## triclinic C₂₄H₁₉NO₅S (space group P1)
r2SCAN+rVV10 shifted to the HSE06 gap results
refractive index at 589 nm for light polarized at 38° to b: 1.68
index of refraction at 36° to the a-axis for a wavelength of 589 nm: 1.86
refractive index at 589 nm at 36° to the c axis: 2.12

## orthorhombic CoH₈Na₅ (space group Cmmm)
r2SCAN shifted to the HSE06 gap results
refractive index along the a axis at 589 nm: 1.64
refractive index along the b axis at 589 nm: 1.62
refractive index n_c at 589 nm: 1.64

## rhombohedral B₂BiO₆Y (space group R3̄)
r2SCAN shifted to the HSE06 gap results
ordinary-ray index of refraction at a wavelength of 589 nm: 1.99
refractive index n_c at 589 nm: 1.92

## C16H20MnN10O4S2 (space group P-1)
r2SCAN+rVV10 shifted to the HSE06 gap results
refractive index at 589 nm at 52° to the c axis: 1.51
refractive index at 589 nm at 57° to the c axis: 1.83
index of refraction at 32° to the a-axis for a wavelength of 589 nm: 2.11

## Na3Y3PtO8 (space group R-3m)
r2SCAN shifted to the HSE06 gap results
ordinary-ray index of refraction at a wavelength of 589 nm: 1.99
refractive index n_c at 589 nm: 1.83

## orthorhombic Ba₂CdCeS₅ (space group Cmc2₁)
r2SCAN+rVV10 shifted to the HSE06 gap results
refractive index along the a axis at 589 nm: 2.69
refractive index along the b axis at 589 nm: 2.70
refractive index n_c at 589 nm: 2.51

## In2PuO6 (space group P42/mnm)
r2SCAN shifted to the HSE06 gap results
ordinary-ray index of refraction at a wavelength of 589 nm: 2.26
refractive index n_c at 589 nm: 2.48

## monoclinic Gd₃NaO₁₄Sb₂Ti₂ (space group C2/m)
r2SCAN shifted to the HSE06 gap results
index of refraction at 4° to the a-axis for a wavelength of 589 nm: 2.06
refractive index along the b axis at 589 nm: 2.07
refractive index at 589 nm nearly normal to the ab plane: 2.13